Computed values

BaSrTi2O6 (space group Fm-3m), -3% uniaxial strain along [111] | DFT (PBEsol) | lattice constant a 7.845 Å | density 5.737 g/cm³ | mean distance to the nearest neighbour 2.117 Å | shortest distance from Sr to its first shell of neighbours 2.739 Å | longest distance from Sr to its first shell of neighbours 2.808 Å | mean transverse strain 0.728 %